First-principles data

With LAK on r2SCAN geometries, we obtain for a Ga atom (bonded to 4 O; 2.77 Å from the defect) at interstitial H (charge +1; as a hydroxyl; nearest metals Ga at 2.4 Å, Zn at 2.5 Å, Zn at 2.6 Å, Ga at 2.8 Å and Ga at 3.1 Å) in amorphous Ga-Zn mixed oxide with a molar Ga-to-Zn ratio of 2:1 (remark: such values missed their lab check; a learned potential made the glass) a quadrupole coupling C_Q of ⁷¹Ga of 18.3 MHz. Calculations on a Ga atom (bonded to 4 O; 3.51 Å from the defect) at interstitial H (charge +1; as a hydroxyl; nearest metals Ga at 2.3 Å, In at 2.7 Å, Ga at 3.1 Å, In at 3.3 Å and Ga at 3.3 Å) in amorphous In-Ga mixed oxide with a molar In-to-Ga ratio of 1:2 with HSE06 on r2SCAN geometries (remark: such values missed their lab check; a learned potential made the glass) yield a quadrupole coupling C_Q of ⁷¹Ga of -11.8 MHz. With HSE06 on r2SCAN geometries, we obtain for a Ga atom (bonded to 4 O at 1.83 to 1.85 Å) in Ga2O3 (amorphous) (pristine, quenched model 6) (remark: such values missed their lab check; a learned potential made the glass; the sign means little, as η is near 1) a quadrupole coupling C_Q of ⁷¹Ga of -14.2 MHz. With HSE06 on r2SCAN geometries, we obtain for a Ga atom (bonded to 4 O; to 5 O without the defect; 2.34 Å from the defect) at an O vacancy with one H 2.8 Å away (charge -1; as H on metal; the missing O was bonded to 3 Ga; the metals nearest to the vacant site are Ga at 1.5 Å, Ga at 1.6 Å, Ga at 2.3 Å, Ga at 2.9 Å and Ga at 3.1 Å) in amorphous Ga-Zn mixed oxide with a molar Ga-to-Zn ratio of 5:1 (remark: such values missed their lab check; a learned potential made the glass; metals trap two of the electrons) a quadrupole coupling C_Q of ⁷¹Ga of 24.8 MHz. With r2SCAN, we obtain for a Ga atom (bonded to 4 O; 3.03 Å from the defect) at interstitial H (charge +1; as a hydroxyl; nearest metals Ga at 2.4 Å, Zn at 2.6 Å, Zn at 2.7 Å, In at 2.7 Å and Ga at 3.0 Å) in amorphous In-Ga-Zn oxide (In:Ga:Zn = 2:1:3) (remark: such values missed their lab check; a learned potential made the glass) a quadrupole coupling C_Q of ⁷¹Ga of 17.0 MHz and a field-gradient asymmetry η of 0.69. With r2SCAN, we obtain for a Ga atom (bonded to 5 O at 1.84 to 2.27 Å) in amorphous In-Ga oxide (In:Ga = 1:5) (defect-free, quenched sample 5) (remark: such values missed their lab check; a learned potential made the glass; the sign means little, as η is near 1) a quadrupole coupling C_Q of ⁷¹Ga of 17.4 MHz and a field-gradient asymmetry η of 1. With HSE06 on r2SCAN geometries, we obtain for a Ga atom (bonded to 4 O at 1.82 to 1.95 Å) in amorphous In-Ga mixed oxide with a molar In-to-Ga ratio of 2:1 (pristine, quenched model 5) (remark: such values missed their lab check; a learned potential made the glass) a quadrupole coupling C_Q of ⁷¹Ga of 23.7 MHz. With HSE06 on r2SCAN geometries, we obtain for a Ga atom (neighbours O at 1.80, 1.82, 1.85 and 1.93 Å; nearest metal In at 3.00 Å; 3.06 Å from the defect) at interstitial H (charge +1; as a hydroxyl; nearest metals In at 2.5 Å, Ga at 2.5 Å, Ga at 2.7 Å, Ga at 3.1 Å and Ga at 3.1 Å) in amorphous In-Ga mixed oxide with a molar In-to-Ga ratio of 1:1 (remark: such values missed their lab check; a learned potential made the glass; includes a lasting rearrangement of the glass) a quadrupole coupling C_Q of ⁷¹Ga of 21.2 MHz and a field-gradient asymmetry η of 0.17. With r2SCAN, we obtain for a Ga atom (bonded to 4 O; 3.94 Å from the defect) at an O vacancy with one H 2.5 Å away (charge -1; as H on metal; the missing O was bonded to 2 Ga and 1 Zn; the metals nearest to the vacant site are Ga at 1.4 Å, Zn at 1.6 Å, Ga at 2.9 Å, Ga at 3.4 Å and Zn at 3.4 Å) in amorphous In-Ga-Zn oxide (In:Ga:Zn = 2:3:1) (remark: such values missed their lab check; a learned potential made the glass; metals trap two of the electrons, and in HSE06 such forms are almost never as stable as charge +1; the sign means little, as η is near 1) a quadrupole coupling C_Q of ⁷¹Ga of -7.6 MHz and a field-gradient asymmetry η of 0.96. Calculations on a Ga atom (bonded to 4 O at 1.81 to 1.87 Å) (the 2nd highest in coupling of 3 such) in amorphous In-Ga-Zn oxide (In:Ga:Zn = 1:4:1) (defect-free, quenched sample 6) with r2SCAN (remark: such values missed their lab check; a learned potential made the glass; the sign means little, as η is near 1) yield a quadrupole coupling C_Q of ⁷¹Ga of -11.2 MHz and a field-gradient asymmetry η of 0.93. Calculations on a Ga atom (with a share of the trapped electrons; neighbours O at 1.89, 1.91 and 1.92 Å; nearest metal Zn at 2.45 Å; 3.36 Å from the defect) at interstitial H (charge -1; as a hydroxyl; nearest metals Zn at 2.5 Å, Zn at 2.6 Å, Ga at 2.7 Å, In at 2.9 Å and Zn at 3.0 Å) in amorphous oxide with a metal composition of In:Ga:Zn = 1:1:2 with HSE06 on r2SCAN geometries (remark: such values missed their lab check; a learned potential made the glass; metals trap two of the electrons, and in HSE06 such forms are almost never as stable as charge +1; includes a lasting rearrangement of the glass) yield a quadrupole coupling C_Q of ⁷¹Ga of -22.2 MHz and a field-gradient asymmetry η of 0.34. With HSE06 on r2SCAN geometries, we obtain for a Ga atom (bonded to 5 O at 1.91 to 1.99 Å) in amorphous Ga-Zn mixed oxide with a molar Ga-to-Zn ratio of 1:2 (pristine, quenched model 6) (remark: such values missed their lab check; a learned potential made the glass) a quadrupole coupling C_Q of ⁷¹Ga of 10.9 MHz. Calculations on a Ga atom (bonded to 4 O; 3.76 Å from the defect) at an O vacancy holding one H (charge -1; as H on metal; the missing O was bonded to 1 Ga and 3 Zn; nearest metals Zn at 1.5 Å, Ga at 1.7 Å, Zn at 2.0 Å, Zn at 2.3 Å and Ga at 3.5 Å) in amorphous In-Ga-Zn oxide (In:Ga:Zn = 1:3:6) with HSE06 on r2SCAN geometries (remark: such values missed their lab check; a learned potential made the glass; metals trap two of the electrons, and in HSE06 such forms are almost never as stable as charge +1) yield a quadrupole coupling C_Q of ⁷¹Ga of 20.3 MHz. Calculations on a Ga atom (bonded to 4 O at 1.82 to 1.89 Å) in amorphous Ga-Zn mixed oxide with a molar Ga-to-Zn ratio of 1:1 (pristine, quenched model 5) with HSE06 on r2SCAN geometries (remark: such values missed their lab check; a learned potential made the glass) yield a quadrupole coupling C_Q of ⁷¹Ga of 14.9 MHz. Calculations on a Ga atom (bonded to 4 O; 3.69 Å from the defect) at an O vacancy holding two H (charge +2; as one H on metal and a hydroxyl; the missing O was bonded to 4 In; nearest metals In at 2.1 Å, In at 2.5 Å, In at 2.6 Å, In at 3.1 Å and In at 3.7 Å) in amorphous oxide with a metal composition of In:Ga:Zn = 3:1:1 with LAK on r2SCAN geometries (remark: such values missed their lab check; a learned potential made the glass; the sign means little, as η is near 1) yield a quadrupole coupling C_Q of ⁷¹Ga of -22.5 MHz. With r2SCAN, we obtain for a Ga atom (bonded to 4 O; to 5 O without the defect; 2.22 Å from the defect) at an O vacancy (charge +2; the missing O was bonded to 1 In and 2 Ga; nearest metals In at 1.9 Å, Ga at 2.2 Å, Ga at 2.7 Å, Ga at 3.4 Å and Ga at 3.5 Å) in amorphous oxide with a metal composition of In:Ga:Zn = 3:2:1 (remark: such values missed their lab check; a learned potential made the glass; includes a lasting rearrangement of the glass) a quadrupole coupling C_Q of ⁷¹Ga of 19.2 MHz and a field-gradient asymmetry η of 0.51. Calculations on a Ga atom (bonded to 5 O at 1.85 to 2.17 Å) in amorphous In-Ga mixed oxide with a molar In-to-Ga ratio of 3:1 (pristine, quenched model 8) with r2SCAN (remark: such values missed their lab check; a learned potential made the glass; the sign means little, as η is near 1) yield a quadrupole coupling C_Q of ⁷¹Ga of 14.1 MHz and a field-gradient asymmetry η of 0.98.